DFT results

Formula, Symmetry, Functional, Remark, Result
Mg-Ti-Pd compound Mg2TiPd3, "Cmmm, No. 65", DFT-r2SCAN, -, "electrons per atom (filled shells, Ti 3d) 2.8; band centre from the Fermi level (filled shells, Ti 3d) -2.46 eV; electrons per atom (filled shells, Pd 4d) 9.5; band centre from the Fermi level (filled shells, Pd 4d) -3.62 eV"
Sc-Cu-Au compound ScCuAu2, "Pmmn, No. 59", DFT-r2SCAN, -, permittivity at 633 nm (ε1) -6.1; permittivity at 633 nm (ε2) 12
AcHSe, P63/mmc, DFT-r2SCAN, -, mean Bader basin volume (Ac) 24.0 Å³; mean Bader basin volume (H) 9.6 Å³; mean Bader basin volume (Se) 32.8 Å³
NaCrTiO4 (sodium chromium titanium oxide), "Imma, No. 74", r2SCAN+U, -, formation energy -2.7 eV/atom
Mg-Rh-In compound Mg3Rh2In, "Cmmm, No. 65", DFT-r2SCAN, -, plasma frequency 4.63 eV; rms Fermi velocity 5.86 ×10⁵ m/s; resistivity times mean free path 15.0 ×10⁻¹⁶ Ω m²; lowest plasma frequency 3.38 eV; highest plasma frequency 5.28 eV; resistivity times mean free path along best axis 11.9 ×10⁻¹⁶ Ω m²
Y-Pd-Bi compound Y4PdBi, "P2_1/m, No. 11", DFT-r2SCAN, -, states at the Fermi level 0.72 per eV per atom
Ca3F7, C2/m, DFT-r2SCAN, -, hole mass (at 17° from [101]) 3.2 m_e; hole mass (along b) 4.0 m_e; hole mass (at 5° from [10−1]) 14 m_e
Rb4Ba2SnP4 (rubidium barium tin phosphide), "Cc, No. 9", r2SCAN+rVV10, -, electron mass (at 10° from the normal to the bc plane) 0.27 m_e; electron mass (along b) 0.31 m_e; electron mass (at 10° from c) 0.38 m_e
BaCeInBr6, P-31c, r2SCAN+U, -, other spins edge below the valence band top 0.26 eV; other spins edge above the conduction band bottom 0.84 eV
HfNi9Si2, P4/mmm, DFT-r2SCAN, -, colour CIELAB (L*) 82; colour CIELAB (a*) 2; colour CIELAB (b*) 7; colour CIELAB (C*) 7
ordered NbW1.5Mo0.5, "Imma, No. 74", DFT-r2SCAN, -, resistivity times mean free path along worst axis 9.44 ×10⁻¹⁶ Ω m²
ordered Ba0.25Sr0.75, "Pmmm, No. 47", DFT-r2SCAN, -, mean Bader basin volume (Ba) 53.9 Å³; mean Bader basin volume (Sr) 60.8 Å³
CsK2AcCl6 (cesium potassium actinium chloride), "P2_1/c, No. 14", r2SCAN+rVV10, -, mean Bader charge (Cs) 0.88 e; mean Bader charge (K) 0.87 e; mean Bader charge (Ac) 2.26 e; mean Bader charge (Cl) -0.81 e
C16H12CdO5, "P2/c, No. 13", r2SCAN+rVV10, -, energy above hull 156 meV/atom; cohesive energy 5.25 eV/atom; density 2.01 g/cm³
Tb3Au3Sb4 (terbium gold antimonide), "I-43d, No. 220", DFT-r2SCAN, 4f levels left out, theoretical band gap 0.8 eV
Sc-Mg-In compound ScMg2In, "Amm2, No. 38", DFT-r2SCAN, -, nearest neighbours (Mg–Mg) 3.05 Å; nearest neighbours (Mg–In) 3.06 Å; nearest neighbours (Sc–In) 3.09 Å; nearest neighbours (Sc–Mg) 3.10 Å